Computed values

Task: estimate the r²SCAN result for an O atom (bonded to 2 In and 1 Zn; 3.86 Å from the defect) at an O vacancy (charge +2; the missing O was bonded to 3 In; nearest metals In at 1.9 Å, In at 2.0 Å, In at 2.2 Å, In at 3.7 Å and In at 3.9 Å) in amorphous In-Zn oxide (In:Zn = 5:1) (remark: not checked against measurements; a learned potential made the glass; without the cell's charged background, about 0.2 eV higher per unit of positive charge; with the core hole its sign may differ).
Answer: initial-state O 1s binding-energy shift (relative to its element's mean in the defect-free film) -0.09 eV and initial-state O 1s binding-energy shift (relative to the same atom without the defect) 0.20 eV

Task: estimate the r²SCAN result for an O atom (bonded to 3 In and 1 Zn; 3.21 Å from the defect) at an O vacancy (charge 0; the missing O was bonded to 1 In, 1 Ga and 1 Zn; nearest metals Ga at 1.6 Å, Zn at 1.6 Å, In at 1.9 Å, Ga at 3.5 Å and Ga at 3.6 Å) in a-InGaZnO4 cooled at a rate of 3 × 10¹² K/s (remark: not checked against measurements; a learned potential made the glass; with the core hole its sign may differ).
Answer: initial-state O 1s binding-energy shift (relative to its element's mean in the defect-free film) -0.15 eV and initial-state O 1s binding-energy shift (relative to the same atom without the defect) -0.16 eV

Q: What does r²SCAN give for an O atom (bonded to 3 In and 1 Ga; 3.71 Å from the defect) at an O vacancy with one H 3.9 Å away (charge -1; as H on metal; the missing O was bonded to 1 In and 2 Ga; the metals nearest to the vacant site are In at 1.4 Å, Ga at 1.7 Å, Zn at 2.2 Å, Ga at 2.8 Å and Zn at 3.6 Å) in a-InGaZnO (In:Ga:Zn = 1:2:1) (remark: not checked against measurements; a learned potential made the glass; metals trap two of the electrons, and in HSE06 such forms are almost never as stable as charge +1; without the cell's charged background, about 0.2 eV higher per unit of positive charge; with the core hole its sign may differ)?
A: The initial-state O 1s binding-energy shift (relative to its element's mean in the defect-free film) is -0.13 eV and the initial-state O 1s binding-energy shift (relative to the same atom without the defect) is 0.14 eV.

Task: estimate the r²SCAN result for an O atom (bonded to 1 In and 2 Zn; 3.78 Å from the defect) at interstitial H (charge +1; as a hydroxyl; nearest metals Zn at 2.4 Å, Zn at 2.5 Å, Zn at 2.5 Å, Zn at 2.6 Å and Zn at 2.6 Å) in non-crystalline In-Zn oxide of metal composition In:Zn = 1:5 (remark: not checked against measurements; a learned potential made the glass; includes a lasting rearrangement of the glass; without the cell's charged background, about 0.2 eV higher per unit of positive charge; with the core hole its sign may differ).
Answer: initial-state O 1s binding-energy shift (relative to its element's mean in the defect-free film) -0.82 eV and initial-state O 1s binding-energy shift (relative to the same atom without the defect) -0.07 eV

Task: estimate the r²SCAN result for an O atom (bonded to 3 In; 3.68 Å from the defect) at interstitial H (charge +1; as a hydroxyl; nearest metals Zn at 2.5 Å, Zn at 2.5 Å, Zn at 2.7 Å, Zn at 2.7 Å and In at 2.8 Å) in non-crystalline In-Zn oxide of metal composition In:Zn = 1:2 (remark: not checked against measurements; a learned potential made the glass; without the cell's charged background, about 0.2 eV higher per unit of positive charge; with the core hole its sign may differ).
Answer: initial-state O 1s binding-energy shift (relative to its element's mean in the defect-free film) -0.62 eV and initial-state O 1s binding-energy shift (relative to the same atom without the defect) -0.15 eV

Task: estimate the r²SCAN result for an O atom (bonded to 1 Ga and 2 Zn; 3.39 Å from the defect) at an O vacancy (charge 0; the missing O was bonded to 2 Ga and 1 Zn; nearest metals Ga at 1.5 Å, Ga at 1.7 Å, Ga at 3.5 Å, Ga at 3.6 Å and Zn at 3.6 Å) in amorphous Ga-Zn oxide (Ga:Zn = 1:1) (remark: not checked against measurements; a learned potential made the glass; includes a lasting rearrangement of the glass; with the core hole its sign may differ).
Answer: initial-state O 1s binding-energy shift (relative to its element's mean in the defect-free film) -0.26 eV and initial-state O 1s binding-energy shift (relative to the same atom without the defect) 0.02 eV

Q: What does r²SCAN give for an O atom (bonded to 2 Ga and 1 Zn; 3.22 Å from the defect) at an O vacancy (charge 0; the missing O was bonded to 3 Ga; nearest metals Ga at 1.5 Å, Ga at 1.5 Å, Ga at 2.0 Å, Ga at 3.2 Å and Zn at 3.3 Å) in amorphous Ga-Zn oxide (Ga:Zn = 5:1) (remark: not checked against measurements; a learned potential made the glass; with the core hole its sign may differ)?
A: The initial-state O 1s binding-energy shift (relative to its element's mean in the defect-free film) is -0.41 eV and the initial-state O 1s binding-energy shift (relative to the same atom without the defect) is -0.09 eV.

Q: What does r²SCAN give for an O atom (bonded to 3 Ga; 2.74 Å from the defect) at an O vacancy (charge 0; the missing O was bonded to 2 Ga and 1 Zn; nearest metals Zn at 1.3 Å, Ga at 1.5 Å, Ga at 2.9 Å, Ga at 3.2 Å and Ga at 3.3 Å) in a-InGaZnO (In:Ga:Zn = 1:4:1) (remark: not checked against measurements; a learned potential made the glass; with the core hole its sign may differ)?
A: The initial-state O 1s binding-energy shift (relative to its element's mean in the defect-free film) is 0.59 eV and the initial-state O 1s binding-energy shift (relative to the same atom without the defect) is -0.23 eV.

Q: What does r²SCAN give for an O atom (neighbours Zn at 2.00 Å (which has 4 O), In at 2.19 Å (6 O), In at 2.27 Å (6 O), In at 2.28 Å (6 O)) in amorphous In-Zn oxide (In:Zn = 2:1) (defect-free, quenched sample 6) (remark: not checked against measurements; a learned potential made the glass)?
A: The initial-state O 1s binding-energy shift (relative to its element's mean in the defect-free film) is 0.20 eV.

Task: estimate the r²SCAN result for an O atom (bonded to 4 Zn; 2.57 Å from the defect) at interstitial H (charge -1; as a hydroxyl; nearest metals Zn at 2.3 Å, Zn at 2.4 Å, Ga at 2.7 Å, Zn at 2.9 Å and Ga at 3.0 Å) in a-InGaZnO (In:Ga:Zn = 2:1:3) (remark: not checked against measurements; a learned potential made the glass; it may ionize in a larger cell; metals trap two of the electrons, and in HSE06 such forms are almost never as stable as charge +1; without the cell's charged background, about 0.2 eV higher per unit of positive charge; with the core hole its sign may differ).
Answer: initial-state O 1s binding-energy shift (relative to its element's mean in the defect-free film) -0.61 eV and initial-state O 1s binding-energy shift (relative to the same atom without the defect) -0.46 eV

Q: What does r²SCAN give for an O atom (bonded to 2 Ga and 1 Zn; 3.66 Å from the defect) at interstitial H (charge -1; as a hydroxyl; nearest metals Ga at 2.4 Å, Zn at 2.5 Å, Zn at 2.6 Å, Zn at 2.6 Å and Ga at 2.7 Å) in non-crystalline Ga-Zn oxide of metal composition Ga:Zn = 2:1 (remark: not checked against measurements; a learned potential made the glass; metals trap two of the electrons; includes a lasting rearrangement of the glass; without the cell's charged background, about 0.2 eV higher per unit of positive charge; with the core hole its sign may differ)?
A: The initial-state O 1s binding-energy shift (relative to its element's mean in the defect-free film) is 0.20 eV and the initial-state O 1s binding-energy shift (relative to the same atom without the defect) is 0.14 eV.

Task: estimate the r²SCAN result for an O atom (bonded to 3 In and 1 Zn; 3.43 Å from the defect) at an O vacancy (charge 0; the missing O was bonded to 2 In and 2 Zn; nearest metals In at 1.6 Å, In at 1.9 Å, Zn at 2.3 Å, Zn at 2.7 Å and Zn at 2.9 Å) in a-InGaZnO (In:Ga:Zn = 5:1:6) (remark: not checked against measurements; a learned potential made the glass; with the core hole its sign may differ).
Answer: initial-state O 1s binding-energy shift (relative to its element's mean in the defect-free film) -0.19 eV and initial-state O 1s binding-energy shift (relative to the same atom without the defect) -0.16 eV

Task: estimate the r²SCAN result for an O atom (bonded to 2 Ga and 1 Zn; 3.55 Å from the defect) at an O vacancy holding one H (charge -1; as H on metal; the missing O was bonded to 1 In, 1 Ga and 2 Zn; nearest metals Zn at 1.5 Å, Ga at 1.7 Å, Zn at 2.0 Å, In at 2.6 Å and Ga at 3.5 Å) in a-InGaZnO (In:Ga:Zn = 1:3:6) (remark: not checked against measurements; a learned potential made the glass; metals trap two of the electrons, and in HSE06 such forms are almost never as stable as charge +1; without the cell's charged background, about 0.2 eV higher per unit of positive charge; with the core hole its sign may differ).
Answer: initial-state O 1s binding-energy shift (relative to its element's mean in the defect-free film) -0.22 eV and initial-state O 1s binding-energy shift (relative to the same atom without the defect) -0.14 eV

Q: What does r²SCAN give for an O atom (neighbours Ga at 1.86 Å (which has 4 O), In at 2.09 Å (5 O), In at 2.22 Å (5 O); 2.57 Å from the defect) at an O vacancy (charge 0; the missing O was bonded to 3 In and 1 Ga; nearest metals Ga at 1.6 Å, In at 2.0 Å, In at 2.3 Å, In at 2.7 Å and Ga at 3.4 Å) in amorphous In-Ga oxide (In:Ga = 3:1) (remark: not checked against measurements; a learned potential made the glass; it may ionize in a larger cell; with the core hole its sign may differ)?
A: The initial-state O 1s binding-energy shift (relative to its element's mean in the defect-free film) is 0.24 eV and the initial-state O 1s binding-energy shift (relative to the same atom without the defect) is 0.19 eV.

Task: estimate the r²SCAN result for an O atom (bonded to 2 In and 2 Zn; 3.45 Å from the defect) at an O vacancy (charge +2; the missing O was bonded to 2 In, 1 Ga and 1 Zn; nearest metals In at 1.9 Å, Ga at 2.0 Å, In at 2.6 Å, In at 2.9 Å and Zn at 3.2 Å) in a-InGaZnO (In:Ga:Zn = 3:1:2) (remark: not checked against measurements; a learned potential made the glass; includes a lasting rearrangement of the glass; without the cell's charged background, about 0.2 eV higher per unit of positive charge; with the core hole its sign may differ).
Answer: initial-state O 1s binding-energy shift (relative to its element's mean in the defect-free film) 0.04 eV and initial-state O 1s binding-energy shift (relative to the same atom without the defect) -0.09 eV

Q: What does r²SCAN give for an O atom (bonded to 1 In and 2 Ga; 3.85 Å from the defect) at an O vacancy (charge +2; the missing O was bonded to 1 In and 2 Ga; nearest metals Ga at 1.7 Å, Ga at 2.0 Å, In at 2.5 Å, Ga at 3.0 Å and Ga at 3.0 Å) in non-crystalline In-Ga oxide of metal composition In:Ga = 1:2 (remark: not checked against measurements; a learned potential made the glass; without the cell's charged background, about 0.2 eV higher per unit of positive charge; with the core hole its sign may differ)?
A: The initial-state O 1s binding-energy shift (relative to its element's mean in the defect-free film) is -0.68 eV and the initial-state O 1s binding-energy shift (relative to the same atom without the defect) is -0.12 eV.

Q: What does r²SCAN give for an O atom (bonded to 3 Ga; 2.65 Å from the defect) at an O vacancy (charge +2; the missing O was bonded to 3 Ga; nearest metals Ga at 1.8 Å, Ga at 2.1 Å, Ga at 2.4 Å, Ga at 2.8 Å and Ga at 3.3 Å) in amorphous Ga2O3 (remark: not checked against measurements; a learned potential made the glass; the structure isn't a minimum in HSE06; includes a lasting rearrangement of the glass; without the cell's charged background, about 0.2 eV higher per unit of positive charge; with the core hole its sign may differ)?
A: The initial-state O 1s binding-energy shift (relative to its element's mean in the defect-free film) is 0.03 eV and the initial-state O 1s binding-energy shift (relative to the same atom without the defect) is 0.41 eV.

Task: estimate the r²SCAN result for an O atom (bonded to 2 In and 2 Zn; to 2 In and 1 Zn without the defect; 2.55 Å from the defect) at an O vacancy with one H 3.9 Å away (charge +1; as H on metal; the missing O was bonded to 1 In and 3 Zn; the metals nearest to the vacant site are Zn at 2.0 Å, Zn at 2.1 Å, Zn at 2.4 Å, In at 2.5 Å and In at 3.0 Å) in a-InGaZnO (In:Ga:Zn = 3:1:1) (remark: not checked against measurements; a learned potential made the glass; without the cell's charged background, about 0.2 eV higher per unit of positive charge; with the core hole its sign may differ).
Answer: initial-state O 1s binding-energy shift (relative to its element's mean in the defect-free film) 0.27 eV and initial-state O 1s binding-energy shift (relative to the same atom without the defect) 0.69 eV

Task: estimate the r²SCAN result for an O atom (bonded to 2 In and 1 Ga; 2.96 Å from the defect) at an O vacancy with one H 2.7 Å away (charge -1; as H on metal; the missing O was bonded to 1 In, 1 Ga and 1 Zn; the metals nearest to the vacant site are Zn at 1.8 Å, In at 1.8 Å, In at 2.8 Å, In at 2.9 Å and Ga at 3.1 Å) in a-InGaZnO (In:Ga:Zn = 4:2:3) (remark: not checked against measurements; a learned potential made the glass; metals trap two of the electrons, and in HSE06 such forms are almost never as stable as charge +1; without the cell's charged background, about 0.2 eV higher per unit of positive charge; with the core hole its sign may differ).
Answer: initial-state O 1s binding-energy shift (relative to its element's mean in the defect-free film) 0.02 eV and initial-state O 1s binding-energy shift (relative to the same atom without the defect) -0.04 eV

Q: What does r²SCAN give for an O atom (bonded to 2 In, 1 Ga and 1 Zn; 3.84 Å from the defect) at an O vacancy (charge 0; the missing O was bonded to 2 In and 1 Zn; nearest metals In at 1.9 Å, Zn at 2.3 Å, Zn at 2.6 Å, In at 2.7 Å and Zn at 3.2 Å) in a-InGaZnO (In:Ga:Zn = 2:1:2) (remark: not checked against measurements; a learned potential made the glass; it may ionize in a larger cell; with the core hole its sign may differ)?
A: The initial-state O 1s binding-energy shift (relative to its element's mean in the defect-free film) is 0.30 eV and the initial-state O 1s binding-energy shift (relative to the same atom without the defect) is -0.18 eV.

Task: estimate the r²SCAN result for an O atom (of a hydroxyl; neighbours In at 2.23 Å (which has 6 O), In at 2.38 Å (5 O), In at 2.59 Å (5 O); H at 0.986 Å; 0.99 Å from the defect) at interstitial H (charge -1; as a hydroxyl; nearest metals In at 2.5 Å, In at 2.6 Å, In at 2.8 Å, In at 2.9 Å and In at 3.0 Å) in In2O3 in the amorphous phase (remark: not checked against measurements; a learned potential made the glass; it may ionize in a larger cell; metals trap two of the electrons, and in HSE06 such forms are almost never as stable as charge +1; includes a lasting rearrangement of the glass; without the cell's charged background, about 0.2 eV higher per unit of positive charge; with the core hole its sign may differ).
Answer: initial-state O 1s binding-energy shift (relative to its element's mean in the defect-free film) 0.32 eV and initial-state O 1s binding-energy shift (relative to the same atom without the defect) 0.78 eV

Task: estimate the r²SCAN result for an O atom (bonded to 1 In and 2 Ga; 2.78 Å from the defect) at an O vacancy (charge +2; the missing O was bonded to 3 Ga; nearest metals Ga at 1.4 Å, Ga at 2.2 Å, Ga at 2.4 Å, Ga at 3.4 Å and Ga at 3.5 Å) in non-crystalline In-Ga oxide of metal composition In:Ga = 1:5 (remark: not checked against measurements; a learned potential made the glass; the structure isn't a minimum in HSE06; includes a lasting rearrangement of the glass; without the cell's charged background, about 0.2 eV higher per unit of positive charge; with the core hole its sign may differ).
Answer: initial-state O 1s binding-energy shift (relative to its element's mean in the defect-free film) -0.24 eV and initial-state O 1s binding-energy shift (relative to the same atom without the defect) 0.39 eV

Task: estimate the r²SCAN result for an O atom (bonded to 2 In and 2 Ga; 2.64 Å from the defect) at an O vacancy (charge +2; the missing O was bonded to 3 Ga; nearest metals Ga at 2.2 Å, Ga at 2.5 Å, Ga at 2.6 Å, Ga at 2.8 Å and Ga at 3.1 Å) in non-crystalline In-Ga oxide of metal composition In:Ga = 2:1 (remark: not checked against measurements; a learned potential made the glass; the structure isn't a minimum in HSE06; without the cell's charged background, about 0.2 eV higher per unit of positive charge; with the core hole its sign may differ).
Answer: initial-state O 1s binding-energy shift (relative to its element's mean in the defect-free film) 0.51 eV and initial-state O 1s binding-energy shift (relative to the same atom without the defect) 0.13 eV

Task: estimate the r²SCAN result for an O atom (bonded to 2 In and 1 Ga; 3.25 Å from the defect) at an O vacancy (charge 0; the missing O was bonded to 1 In and 2 Ga; nearest metals In at 1.7 Å, Ga at 1.8 Å, Ga at 2.6 Å, Ga at 3.1 Å and In at 3.8 Å) in a-InGaZnO (In:Ga:Zn = 3:2:1) (remark: not checked against measurements; a learned potential made the glass; with the core hole its sign may differ).
Answer: initial-state O 1s binding-energy shift (relative to its element's mean in the defect-free film) -0.42 eV and initial-state O 1s binding-energy shift (relative to the same atom without the defect) -0.06 eV